When Pt5Se7Te3 in P1 is calculated with rev-vdW-DF2, the density of states within about 0.4 eV of the Fermi level is 0.307 states/eV per atom.
Experiment gives PbBi2Te4 (trigonal, R-3m) a density of 7.93 g/cm³ (X-ray density). When PbBi2Te4 in C2/m is calculated with r2SCAN+rVV10, the lattice constant a is 7.708 Å, the lattice constant b is 4.447 Å, the lattice constant c is 14.50 Å, the density is 7.707 g/cm³, the mean distance to the nearest neighbour is 3.135 Å and the mean distance from Te to its 3 nearest neighbours is 3.148 Å.